Computed values

compound; space group; theory; real part of the dielectric constant at a wavelength of 633 nm; imaginary permittivity ε″ at 633 nm
HfNb5C4; C2/m; DFT-r2SCAN; 3.7; 21
Ca4PdPt; P4/mmm; DFT-r2SCAN; -12; 15
Ta3Nb4Au2; C2/m; DFT-r2SCAN; -6.0; 25
YSc2SiC; P4/mmm; DFT-r2SCAN; 7.4; 15
ScMn2B2; I4/mmm; DFT-r2SCAN; 14; 28
ZrSnGe; Cmcm; DFT-r2SCAN; 12; 30
Sr2RhIr3Si4; P-4m2; DFT-r2SCAN; -5.9; 12
Mg3Zn2Sn; P4/mmm; DFT-r2SCAN; -17; 13
Co2HfIn; P4/mmm; DFT-r2SCAN; 12; 22
Ca6Rh2Pt; Immm; DFT-r2SCAN; -2.1; 13
La3Y2TaN6; C2/m; DFT-r2SCAN; 3.8; 1.6
ScGe (scandium monogermanide); Pnma; DFT-r2SCAN; 7.8; 15
La5P4F; I4; r2SCAN+rVV10; 7.6; 3.3
PdCu3; I4/mmm; DFT-r2SCAN; -10; 15
Ho3Ni6Ga2; Im-3m; DFT-r2SCAN; -15; 28
stannite copper cadmium tin selenide; I-42m; DFT-r2SCAN; 6.1; 4.6
BaSrCu2As2; P-3m1; DFT-r2SCAN; 14; 13
Y2InSe; R-3m; r2SCAN+rVV10; -3.4; 16
PrIr4B4; P4_2/n; DFT-r2SCAN; 11; 19
Mn2GaB2; Cmmm; DFT-r2SCAN; 4.8; 14
Y2Pd2In; Cmmm; DFT-r2SCAN; -4.9; 14
Ba3Rh7B2; R-3m; DFT-r2SCAN; -3.0; 16
Hf6NbSn2; P-62m; DFT-r2SCAN; 0.57; 24
AgAu3Al2; C2/m; DFT-r2SCAN; -13; 21